Formula  Space group  Case  Method  Remark  Result
a-Ga-Zn-O (cation ratio Ga:Zn = 2:1)  -  Zn atom (with a share of the trapped electrons; neighbours O at 1.98, 2.06 and 2.22 Å; nearest metal Ga at 2.49 Å; 3.62 Å from the defect) at an O vacancy holding one H (charge -1; as H on metal; the missing O was bonded to 2 Ga and 1 Zn; nearest metals Ga at 1.7 Å, Zn at 2.0 Å, Ga at 2.5 Å, Zn at 3.0 Å and Ga at 3.1 Å)  DFT (r2SCAN)  a learned potential made the glass; metals trap two of the electrons  sphere-projected s population difference for the same atom (defective minus defect-free) 0.05
bare RuAl(110) surface  -  ordered monolayer of the thiol C6H6S (R-SH → RS* + ½ H2, R = phenyl), Γ = 3.99 molecules nm⁻², 2/cell  BEEF-vdW on rev-vdW-DF2 geometries  not checked against measurements; r2SCAN+rVV10's magnetism here may be an artefact  substrate workfunction (WF) before SAM deposition 4.91 eV
the gas-phase ligand exchange Mo(CH2CHCH2)4 + Si2H6 → MoH(CH2CHCH2)3 + CH2CHCH2SiH2SiH3  -  -  r2SCAN-D4//ωB97X-D3(BJ)  not checked against measurements  heat of reaction ΔH at 298 K 38.2 kJ mol⁻¹
amorphous SiO2 with 4.1 OH per nm²  -  band of the antisymmetric C-H stretch of CH3 bonded to N (the higher in wavenumber of 2 such; 2 modes per cell) at the reacting site before the step O-H* + (O)2Hf(C5H5)(NMe2)* → (O)3Hf(C5H5)* + HNMe2 (earlier: HfCp(NMe2)3 binds at O-H and loses NMe2 as HNMe2, then the grafted group loses NMe2 as HNMe2 to another O-H), 1.5 nm² cell  r2SCAN+rVV10  one small patch, and a learned potential made the glass  mean bond distance of the stretching bonds 1.095 Å; interatomic force constant along the bond axis, from the Cartesian Hessian 29.2 eV/Å²
In₂O₃ in the amorphous phase  -  In atom (bonded to 6 O; 2.82 Å from the defect) at interstitial H (charge +1; as a hydroxyl; nearest metals In at 2.6 Å, In at 2.7 Å, In at 2.8 Å, In at 2.9 Å and In at 2.9 Å)  LAK on r2SCAN geometries  such values missed their lab check, which had only other elements; a learned potential made the glass  ¹¹⁵In C_Q 184 MHz
amorphous 3:1:1 indium-gallium-zinc oxide  -  In atom (bonded to 6 O; 2.63 Å from the defect) at interstitial H (charge +1; as a hydroxyl; nearest metals In at 2.5 Å, Ga at 2.6 Å, Zn at 2.6 Å, In at 2.6 Å and In at 2.7 Å)  DFT (r2SCAN)  not checked against measurements; a learned potential made the glass; without the cell's charged background, about 0.2 eV higher per unit of positive charge; with the core hole its sign may differ  In 1s binding energy shift without final-state effects, relative to the In average in the defect-free film -0.11 eV; initial-state chemical shift of the In 1s XPS binding energy from the same atom's defect-free value 0.20 eV
pristine Ir(111)  -  N atom (bonded to H and 2 C, and to Ir of the surface) of intact adsorbed HNEt2, areal coverage of 0.98 per square nanometer  PBEsol ΔSCF on r2SCAN+rVV10 geometries  not checked against measurements  core-level N 1s binding-energy shift (relative to N bonded to H and 2 C in gaseous HNEt2, after adding the adsorbate-free surface's work function) 0.81 eV
clean Si(100) surface with the p(2×2) buckled-dimer reconstruction  -  one impact of a neutral 50 eV Ar atom, incident at 55° from the normal, on a line that passes 1.52 Å from Si 0.7 Å below the top and 1.34 Å from Si 1.4 Å below the top, slab at 0 K, at the moment of the greatest force on the projectile  DFT (r2SCAN)  not checked against measurements; one trajectory, not a mean  potential energy referenced to the undisturbed surface and a distant projectile 22.29 eV
amorphous HfO₂ surface at a coverage of 6.7 F atoms per nm²  -  surface Hf atom (bonded to 5 O and F, and to F of the adsorbate; 3.2 Å below the adsorbate-free surface's top heavy atom; one of 2 alike) beside reacted XeF2 (split into Xe (with no bond to the surface) and 2 × F (on Hf)), areal coverage of 0.84 per square nanometer  r2SCAN on r2SCAN+rVV10 geometries  one small patch, and a learned potential made the glass; the surface is metastable, as it has a lower form; other products may be lower  initial-state Bader charge of Hf (no core hole) 2.70 e; net Bader charge of the core-ionized hafnium atom, core-hole charge included 2.87 e; spread of initial-state Hf 4f7/2 binding-energy shifts over like sites (maximum minus minimum) 0.29 eV
α-Al₂O₃  -  C–Hf complex (C_O–Hf_Al), charge 0, spin 1/2, about C1 symmetry, nucleus: Al with 5 O at 1.87 to 2.06 Å and 1 C at 1.91 Å, 1.91 Å from the atom with the most spin  PBEsol on HSE06 geometries  -  ²⁷Al C_Q -12.9 MHz; N↑ − N↓ in the atom's Voronoi cell 0.006 electrons
cleavage of the Si–Ge bond by aqueous F⁻ in the SiH₂(GeH₃)-GeH₃ cluster model of SiGe  -  extra explicit waters: 6, etchant: 1 M, mechanism: associative  ωB97M-V/C-PCM//B3LYP-D4  this method missed its lab check; no saddle was found, so a constrained structure stands in for it  free energy of the second transition state (Si–Ge bond breaking) relative to the isolated reactants at 25 °C 64.4 kJ mol⁻¹; free energy of the Si–O bond-forming transition state TS3 relative to the isolated reactants at 25 °C 67.0 kJ mol⁻¹
gaseous BMe2(iPr)  -  name: isopropyldimethylborane  G0W0@ωB97X-D3(BJ)//ωB97X-D3(BJ)  -  IE of occupied level 7, numbered from the top with degenerate levels merged 14.5 eV; IE of occupied level 8, numbered from the top with degenerate levels merged 14.8 eV; IE of occupied level 9, numbered from the top with degenerate levels merged 15.3 eV; IE of occupied level 10, numbered from the top with degenerate levels merged 16.0 eV; IE of occupied level 11, numbered from the top with degenerate levels merged 19.3 eV
Hf(NEtMe)4 adsorbed on bare MgO(100)  -  0.71 intact molecules per nm²  HSE06-D3//r2SCAN+rVV10  not checked against measurements  adsorption energy, defined as E(adsorbate/surface) − E(surface) − E(free adsorbate) -2.32 eV
baddeleyite (ZrO₂)  -  Ta–vacancy complex (Ta_Zr–V_O), charge 0, spin 1/2, on the O site with 4 Zr at a mean 2.21 Å, about C1 symmetry, nucleus: Ta with 6 O at 2.03 to 2.22 Å, part of the defect and with the most spin  DD-PBE0 on HSE06 geometries  transition-metal guests' couplings missed their lab check; the orbital term is left out, and may be large; the isotropic part lacks core polarization  ¹⁸¹Ta anisotropic hyperfine parameter b (A∥ = a + 2b) -54.2 MHz
amorphous Ga-Zn oxide (Ga:Zn = 1:5)  -  Zn atom (bonded to 4 O; 3.79 Å from the defect) at an O vacancy (charge +2; the missing O was bonded to 4 Zn; nearest metals Zn at 2.1 Å, Zn at 2.4 Å, Zn at 2.6 Å, Zn at 3.0 Å and Ga at 3.2 Å)  DFT (r2SCAN)  such values missed their lab check; a learned potential made the glass; includes a lasting rearrangement of the glass  C_Q(⁶⁷Zn) -34.0 MHz; EFG asymmetry parameter η 0.65
reaction Hf(CH3O)(MeCp)2(CH3)(NH3)* → Hf(CH3O)(MeCp)2(CH3)(NH2)* + H* on Hf/N-terminated HfN(100)  -  -  harmonic transition-state theory on r2SCAN+rVV10//rev-vdW-DF2  the same calculation in rev-vdW-DF2 missed its lab check on barriers; the barrier may be too low, as DFT didn't follow the whole path; the barrier may be far too high, as the path may not begin at the reactant's lowest pose  log10(k_f/s⁻¹) at 200 °C -10.1; log10(k_f/s⁻¹) at 300 °C -6.0; log10(k_f/s⁻¹) at 400 °C -3.1; log10 of the reverse rate constant in s⁻¹ at 300 °C, per site at unit coverages -8.6
bare β-Mo2N(001)  -  ordered monolayer of the amine C18H39N (R-NH2 → RNH2*, R = octadecyl), 3.69 molecules per nm², 2 per cell  BEEF-vdW on rev-vdW-DF2 geometries  not checked against measurements; r2SCAN+rVV10's magnetism here may be an artefact  substrate workfunction (WF) before SAM deposition 4.06 eV
α-AlF3(01-12) with one added AlF3 unit  -  ligand transfer F* + Zn(CH3)2 → CH3* + ZnF(CH3), which hands CH3 to the added Al atom (originally bonded to 5 F), 1.92 nm² cell  r2SCAN+rVV10  this method missed its lab check on barriers; a more strongly bound state lies off this path  overall barrier including desorption (largest rise from any state to a later one) 1.76 eV
the reaction Rh(cod)* → Rh(cyclo[CCH2CH2CHCHCH2CH2CH])* + H* on Rh(100)  -  cod: 1,5-cyclooctadiene  rev-vdW-DF2  this method puts whole depositions too far uphill  reaction energy E_rxn, non-interacting separate adsorbates -0.18 eV
SiH₃SiHSiH₃ adsorbed on Co/Si-terminated CoSi(100) precovered with 1.9 ethylcyclopentadienyl groups per square nanometre  -  slab cell with a surface area of 1.56 nm²  rev-vdW-DF2  this method missed its lab check on clean surfaces  ΔE_form (ref. SiH₄(g) and H₂(g)) -2.92 eV
water-induced splitting of the Si–N linkage of SiF₃-NHSiH₃ (a molecular model of silicon nitride) in aqueous media  -  alternative associative route rather than the lowest found, in neat water with 6 additional explicit waters  LC-ωPBE-D3(BJ)/SMD//B3LYP-D4  this method missed its lab check; rough, as a constrained structure stands in for a saddle; ωB97M-V's Si-N barriers are far below those from measured etch rates  Gibbs energy of activation at 25 °C taken as the largest increase from the reactants or any preceding minimum 29.2 kJ mol⁻¹
w-AlN  -  Zr–Zr complex (Zr_Al–Zr_Al), charge -1, spin 1/2, about Cs symmetry, nucleus: Zr with 5 N at 2.11 to 2.62 Å, part of the defect and with the most spin  DD-PBE0 on HSE06 geometries  not checked against measurements  ⁹¹Zr nuclear quadrupole coupling constant (NQCC) 30.6 MHz
amorphous 3:2:1 indium-gallium-zinc oxide  -  O atom (bonded to 2 In and 1 Ga; 2.87 Å from the defect) at interstitial H (charge -1; as H on metal; nearest metals Zn at 1.7 Å, In at 2.0 Å, Ga at 3.0 Å, In at 3.3 Å and Zn at 3.4 Å)  HSE06 on r2SCAN geometries  such values missed their lab check; a learned potential made the glass; usually not the lowest form at this charge; includes a lasting rearrangement of the glass  electric quadrupole coupling constant C_Q of the O-17 nucleus 5.15 MHz
gaseous Os(C11H16)(acac)2 (C11H16 has SMILES CC1=CCC2CC1CC=C2C)  -  of the crystal in space group C2/c, Z = 4 (primitive cell), hypothetical packing adopted from the Ru analogue  rev-vdW-DF2  -  magnitude of the molecular dipole 2.36 D; mean r(Os–O) 2.079 Å; mean r(Os–C) 2.184 Å
a free-standing (011) film of 3 cation layers cut from antipolar orthorhombic (Pbca) Hf0.5Zr0.5O2  -  indexed on a 10.0 × 5.2 × 5.1 Å cell, Hf and Zr in alternate planes, bare  r2SCAN+rVV10  not checked against measurements; the film left that phase as it relaxed, and what it became depends on the search  magnitude of the vacuum-level step across the film 0.02 eV
(0001) surface of β-Si₃N₄ covered with 6.0 F/nm² and 6.0 NH/nm²  -  ligand transfer F* + SiCl2(CH3)2 → Cl* + SiFCl(CH3)2, which hands Cl to a top Si atom (originally bonded to 3 N and 1 F), 1.50 nm² slab cell  ωB97M-V//r2SCAN+rVV10  not checked against measurements  reactant adsorption energy before reaction (negative means binding) -0.46 eV; energy of reaction between the separated reactants and the separated products 0.15 eV; reaction energy to the adsorbed products, referenced to the separated reactants, excluding desorption -0.41 eV; desorption energy of the volatile product 0.56 eV
gaseous ZrCl4(NCMe)  -  name: (acetonitrile)tetrachlorozirconium  binary-encounter-Bethe (BEB) theory on G0W0 levels//ωB97X-D3(BJ)  not checked against measurements  total electron-impact ionization cross section at 12 eV 0.426 Å²; total electron-impact ionization cross section at 15 eV 3.86 Å²; total electron-impact ionization cross section at 20 eV 9.73 Å²; total electron-impact ionization cross section at 30 eV 17.6 Å²; total electron-impact ionization cross section at 50 eV 23.7 Å²; total electron-impact ionization cross section at 70 eV 24.8 Å²
rutile TiO2  P42/mnm  Cr on Ti's site, charge 0, spin 1, about C2 symmetry, nucleus: Ti with 6 O at 1.92 to 2.05 Å, 3.52 Å from the atom with the most spin, mean of 4 alike  DD-PBE0 on HSE06 geometries  -  N↑ − N↓ in the atom's Voronoi cell 0.009 electrons
HF₂⁻-induced splitting of the Zr–N bond in the oxidized zirconium nitride surface model ZrF₃-NH₂ under aqueous conditions  -  plus 3 explicit H2O, etchant conc. 1 M, route beginning with attachment of the incoming group to the metal  PBE0-D3(BJ)/SMD//B3LYP-D4  this method missed its lab check; includes the metal's uptake of water; the metal may hold too few waters  ΔG(separated reactants → product complex) at 25 °C -193.5 kJ mol⁻¹
a-In-Zn-O (cation ratio In:Zn = 1:5)  -  O atom (bonded to 1 In and 3 Zn; 2.79 Å from the defect) at interstitial H (charge +1; as a hydroxyl; nearest metals Zn at 2.3 Å, Zn at 2.4 Å, Zn at 2.5 Å, Zn at 2.5 Å and Zn at 2.8 Å)  LAK on r2SCAN geometries  such values missed their lab check; a learned potential made the glass  electric quadrupole coupling constant C_Q of the O-17 nucleus -1.70 MHz
amorphous 2:3:1 indium-gallium-zinc oxide  -  Ga atom (bonded to 5 O; 3.65 Å from the defect) at an O vacancy holding two H (charge +2; as one H on metal and a hydroxyl; the missing O was bonded to 1 In, 2 Ga and 1 Zn; nearest metals Ga at 1.8 Å, Ga at 2.3 Å, In at 2.4 Å, Zn at 2.8 Å and Ga at 3.4 Å)  DFT (r2SCAN)  such values missed their lab check; a learned potential made the glass  gallium-71 quadrupolar coupling C_Q 10.0 MHz; EFG asymmetry parameter η 0.27
reaction of MoO(NH₂)₂Cl₂ with NH₃ to form MoO(NH₂)₃Cl and HCl in the gas phase  -  -  PW6B95-D3(BJ)//ωB97X-D3(BJ)  the same calculation in ωB97M-V missed its lab check on transition metals' reaction enthalpies  heat of reaction ΔH at 298 K 39.8 kJ mol⁻¹